DFT results

crystal	symmetry	system	theory	result
AgLiTa2O6	Cmmm	at 12 GPa	PBE	maximum distance from Ag to its first-shell neighbors 2.690 Å; volume change -6.429 %
Sn2AlAgNa4	C2/m	uniaxial [001] strain of -1%	PBEsol	maximum distance from Ag to its first-shell neighbors 2.762 Å; ⟨ε⊥⟩ 0.241 %
BiAgO2	C2/m	uniaxial [001] strain of +1.2%	PBEsol	maximum distance from Ag to its first-shell neighbors 2.041 Å; ⟨ε⊥⟩ -0.306 %
AgAuNi2	Pmm2	uniaxial [100] strain of -1%	PBEsol	maximum distance from Ag to its first-shell neighbors 2.724 Å; ⟨ε⊥⟩ 0.346 %